Simulation summary

crystal; symmetry; case; theory; ionization potential [eV]
AuCs₂Br₇; #139; (100)-oriented surface, thickness t = 8.0 Å; DFT-PBEsol; 6.3